Task: estimate the r2SCAN+rVV10 result for Rb2P2S6 (Immm).
Answer: magnetic moment 0.0 μB/atom

Task: estimate the r2SCAN result for rhombohedral CaLu2CF4 (R-3m).
Answer: magnetic moment 0.0 μB/atom

Task: estimate the r2SCAN result for tetragonal Cs3MgCl5 (I4/mcm).
Answer: magnetic moment 0.0 μB/atom

Task: estimate the r2SCAN result for rhombohedral Cu2Mg3S4 (R-3m).
Answer: magnetic moment 0.0 μB/atom

Q: What does r2SCAN+rVV10 give for BaAc2Pd3 (Cmcm)?
A: The magnetic moment is 0.0 μB/atom.

Q: What does r2SCAN give for hexagonal Mg6TlIn2 (P-62m)?
A: The magnetic moment is 0.0 μB/atom.

Task: estimate the r2SCAN result for tetragonal Rb2NaPdF5 (I4mm).
Answer: magnetic moment 0.0 μB/atom

Task: estimate the r2SCAN result for CoAl3O6 (Pc).
Answer: magnetic moment 0.0 μB/atom

Task: estimate the r2SCAN+rVV10 result for CeRhSb (P63/mmc).
Answer: magnetic moment 0.0 μB/atom

Task: estimate the PBE result for BaAlGe (P-6m2).
Answer: magnetic moment 0.0 μB/atom

Q: What does r2SCAN give for trigonal cesium scandium molybdate (P-3m1)?
A: The magnetic moment is 0.0 μB/atom.

Q: What does r2SCAN+rVV10 give for monoclinic MnIBr (P2/m)?
A: The magnetic moment is 0.0 μB/atom.

Q: What does r2SCAN give for hexagonal Pt2In2Sn (P63/mmc)?
A: The magnetic moment is 0.0 μB/atom.

Q: What does r2SCAN give for LaNi2Ga3 (P6/mmm)?
A: The magnetic moment is 0.0 μB/atom.

Q: What does r2SCAN give for YNiIn2 (Cmcm)?
A: The magnetic moment is 0.0 μB/atom.

Q: What does r2SCAN give for orthorhombic Mo5P4S (Amm2)?
A: The magnetic moment is 0.0 μB/atom.

Task: estimate the r2SCAN+rVV10 result for orthorhombic Cd(ClO3)2 (Fdd2).
Answer: magnetic moment 0.0 μB/atom

Task: estimate the r2SCAN+rVV10 result for triclinic NbSe2Cl2 (P-1).
Answer: magnetic moment 0.0 μB/atom

Q: What does r2SCAN+rVV10 give for hexagonal ScAlN2 (P63mc)?
A: The magnetic moment is 0.0 μB/atom.

Q: What does r2SCAN give for orthorhombic Mg15Os6Sb2H36 (Imm2)?
A: The magnetic moment is 0.0 μB/atom.

Q: What does PBE give for orthorhombic BaSrSi2 (Pmmn)?
A: The magnetic moment is 0.0 μB/atom.

Task: estimate the r2SCAN result for tetragonal ThRhSbN (P4/nmm).
Answer: magnetic moment 0.0 μB/atom

Q: What does r2SCAN give for Cd2GeO4 (Fddd)?
A: The magnetic moment is 0.0 μB/atom.

Task: estimate the r2SCAN+rVV10 result for Rh(HF2)3 (R-3).
Answer: magnetic moment 0.0 μB/atom